[DFT (PBEsol)] Hf2ZrWN4 (P2/m): mean distance from the W site to its 6 nearest neighbours = 2.242 Å